Formula & Case & Functional & Remark & Bond length Cl-N (to the surface) [Å] & Height above the adsorbate-free surface's top heavy atom [Å] \\
\hline
clean (10-10)-oriented AlN surface & Cl atom (bonded to N of the surface) of reacted Cl2 (split into Cl (on Al) and Cl (on N)), coverage 1.08 per nm² & r2SCAN+rVV10 & other products may be lower & 1.78 & 1.5 \\